DFT results

According to r2SCAN+rVV10, CsAuTe in R3̄c has a crystal density of 6.50 g/cm³, an energy above the convex hull of competing phases of 41 meV per atom and an atomization energy per atom of 3.12 eV/atom. At the GGA-PBE level, BaAu₂Be₂ in I4/mmm shows a crystal density of 8.74 g/cm³, an energy above the convex hull of competing phases of 167 meV per atom, an atomization energy per atom of 3.38 eV/atom and an electronic density of states at the Fermi level N(E_F) of 0.41 per eV per atom. At the GGA-PBEsol level, CsCrFeP₂ in I4̄m2 shows a crystal density of 4.89 g/cm³ and an electronic density of states at the Fermi level N(E_F) of 0.66 per eV per atom. At the GGA-PBE level, K3VS4 in Cmc21 shows a crystal density of 2.11 g/cm³, an energy above the convex hull of competing phases of 31 meV per atom and an atomization energy per atom of 3.70 eV/atom.